At the r2SCAN+rVV10 shifted to the HSE06 gap level, CsPbBiI₆ (P312) shows a real part of the refractive index at 589 nm with the electric field perpendicular to c of 2.37 and a n (E ∥ c, λ = 589 nm) of 2.34. At the r2SCAN+rVV10 shifted to the HSE06 gap level, Tl₄GeSiSe₆ (P1) shows an index of refraction at 34° to the b-axis for a wavelength of 589 nm of 3.14, a refractive index at 589 nm for light polarized at 50° to a of 3.29 and a principal refractive index at 589 nm (axis inclined 28° to c) of 3.77.